Simulation summary

formula & space group & functional & result \\
\hline
Cs2 P1 Se5 & P-1, #2 & HSE06 with spin-orbit coupling where it matters, at 300 K & HSE06 hole DOS mass 3.89 mₑ; HSE06 electron DOS mass 1.74 mₑ \\
Ca2 Ge1 & Pnma, #62 & HSE06 with spin-orbit coupling where it matters, at 300 K & HSE06 hole DOS mass 0.68 mₑ \\